Computed values

crystal; symmetry; case; method; result
cubic Mn₃Ga; Fm3̄m; (111) biaxial strain, ε = +1%; DFT (PBEsol); "strain energy 2.413 meV atom⁻¹; mean in-plane stress (negative in compression) 3.551 GPa"
TaTi2Se4Te2; P3m1; -2% biaxial strain in the (0001) plane; r2SCAN+D3(BJ); "strain energy 10.37 meV atom⁻¹; mean in-plane stress (negative in compression) -3.164 GPa"
ZrTi₃Si₃Ge; Pm; sheared by +3.6% between the [100] and [010] axes; PET-MAD-S 1.6 (machine-learned potential); "strain energy 4.515 meV atom⁻¹; shearing stress 2.593 GPa"
Ba2SrFe3O9; P-3m1; +2.25% shear strain between [11-20] and [1-100]; SevenNet-0 (machine-learned potential); "strain energy 0.975 meV atom⁻¹; shearing stress 1.148 GPa"
U₃ReO₁₂; Im3̄m; (110) biaxial strain, ε = +1.5%; PET-OMat-S (machine-learned potential); "strain energy 4.580 meV atom⁻¹; mean in-plane stress (negative in compression) 2.784 GPa"
Ni₅GaP; P4/mmm; (100) biaxial strain, ε = +1.6%; PET-OMat-S (machine-learned potential); "strain energy 4.302 meV atom⁻¹; mean in-plane stress (negative in compression) 3.570 GPa"
Ba4Sr3MgGe4; Pm; +0.75% biaxial strain in the (001) plane; DFT (r2SCAN); "strain energy 0.467 meV atom⁻¹; mean in-plane stress (negative in compression) 0.335 GPa"
Zr2S3; C2/m; -1.5% uniaxial strain along [100]; SevenNet-0 (machine-learned potential); "strain energy 1.218 meV atom⁻¹; uniaxial normal stress (compression negative) -1.249 GPa"
ZrTa₂Mo₂C₅; C2/m; (100) biaxial strain, ε = +3%; PET-OMat-S (machine-learned potential); "strain energy 33.79 meV atom⁻¹; mean in-plane stress (negative in compression) 15.12 GPa"
stannite Cu₂HgGeS₄; -; +2% uniaxial deformation along [100], cell otherwise fixed; r2SCAN+D3(BJ)+SOC; "strain energy 2.552 meV atom⁻¹; uniaxial normal stress (compression negative) 2.075 GPa"
Nb₂Co; P3̄m1; (0001) biaxial strain, ε = -2%; DFT (PBEsol); "strain energy 11.17 meV atom⁻¹; mean in-plane stress (negative in compression) -5.717 GPa"
gray arsenic; R3̄m; uniaxially strained by +4.5% along [112̄0]; r2SCAN+D3(BJ); "strain energy 12.75 meV atom⁻¹; uniaxial normal stress (compression negative) 4.365 GPa"
Fe7Ni2; P-3m1; +1.2% biaxial strain in the (0001) plane; rVV10; "strain energy 3.964 meV atom⁻¹; mean in-plane stress (negative in compression) 4.515 GPa"
Y₂AuPd₃; P4mm; +1.5% uniaxial deformation along [100], cell otherwise fixed; HISS; "strain energy 1.687 meV atom⁻¹; uniaxial normal stress (compression negative) 1.835 GPa"
MnAlB; C2/m; (001) biaxial strain, ε = +1.2%; DFT (r2SCAN); "strain energy 3.403 meV atom⁻¹; mean in-plane stress (negative in compression) 4.294 GPa"
hexagonal mercuric oxide; -; (101̄0) biaxial strain, ε = +0.75%; vdW-DF-C09; "strain energy 0.491 meV atom⁻¹; mean in-plane stress (negative in compression) 0.694 GPa"
monoclinic Ga2S3; Cc; +3.6% biaxial strain in the (001) plane, other dimensions held; PET-OMat-S (machine-learned potential); "strain energy 10.99 meV atom⁻¹; mean in-plane stress (negative in compression) 2.102 GPa"
Pd₂TeSeS₂; P1; biaxially strained by +1% in the (001) plane, cell otherwise fixed; DFT (r2SCAN); "strain energy 2.427 meV atom⁻¹; mean in-plane stress (negative in compression) 1.719 GPa"
MgCu4Sn; F-43m; -0.75% uniaxial strain along [001]; MACE-MPA-0 (machine-learned potential); "strain energy 0.210 meV atom⁻¹; uniaxial normal stress (compression negative) -0.605 GPa"
FeSi-type chromium monogermanide; -; uniaxially strained by -1.5% along [111]; SevenNet-l3i5 (machine-learned potential); "strain energy 1.725 meV atom⁻¹; uniaxial normal stress (compression negative) -2.707 GPa"
Co₂Pd₂Cu₃; Imm2; uniaxially strained by -1% along [100]; MACE-MPA-0 (machine-learned potential); "strain energy 0.638 meV atom⁻¹; uniaxial normal stress (compression negative) -1.610 GPa"
Pt₅InGe; P4/mmm; biaxially strained by +1.5% in the (001) plane, cell otherwise fixed; MACE-MPA-0 (machine-learned potential); "strain energy 9.343 meV atom⁻¹; mean in-plane stress (negative in compression) 5.763 GPa"
Cr3C2; Cmcm; +3% biaxial strain in the (001) plane; PET-MAD-S 1.6 (machine-learned potential); "strain energy 23.53 meV atom⁻¹; mean in-plane stress (negative in compression) 13.84 GPa"
IrNiCu₂; C2/m; biaxially strained by +2% in the (100) plane, cell otherwise fixed; PET-OMat-S (machine-learned potential); "strain energy 14.03 meV atom⁻¹; mean in-plane stress (negative in compression) 8.701 GPa"
Al5As4Sb; Imm2; +2.4% biaxial strain in the (001) plane; DFT (r2SCAN); "strain energy 9.243 meV atom⁻¹; mean in-plane stress (negative in compression) 2.498 GPa"
Sc₅Co₄Pd; P4/mmm; (001) biaxial strain, ε = -3%; MACE-MPA-0 (machine-learned potential); "strain energy 18.11 meV atom⁻¹; mean in-plane stress (negative in compression) -6.109 GPa"
Cd₂Hg₄S₃Se₃; P3m1; (0001) biaxial strain, ε = +1.2%; DFT (PBEsol); "strain energy 2.142 meV atom⁻¹; mean in-plane stress (negative in compression) 1.070 GPa"
Co6PtGe4; P3m1; +3% biaxial strain in the (0001) plane, other dimensions held; PET-OMat-S (machine-learned potential); "strain energy 26.46 meV atom⁻¹; mean in-plane stress (negative in compression) 9.897 GPa"
In₃Ga₄P₃Sb₄; R3m; uniaxially strained by +0.75% along [0001]; DFT (r2SCAN); "strain energy 0.535 meV atom⁻¹; uniaxial normal stress (compression negative) 0.838 GPa"
cubic palladium diselenide; -; sheared by +5.4% between the [110] and [001] axes; mBEEF; "strain energy 5.094 meV atom⁻¹; shearing stress 1.405 GPa"
SrBi₂SnO₆; R3; (101̄0) biaxial strain, ε = -0.8%; DFT (PBEsol); "strain energy 0.519 meV atom⁻¹; mean in-plane stress (negative in compression) -0.518 GPa"
Li₂CdSiTe₄; I4̄2m; uniaxially strained by -2.25% along [001]; DFT (r2SCAN); "strain energy 1.247 meV atom⁻¹; uniaxial normal stress (compression negative) -0.526 GPa"